Calculated properties

r2SCAN gives a Pt atom occupying a Si lattice site (PtSi) in hafnon (hafnium silicate) (remark: the spin is unsure) a local magnetic moment on the Pt atom in charge state -1, within its PAW sphere of 0.55 Bohr magnetons.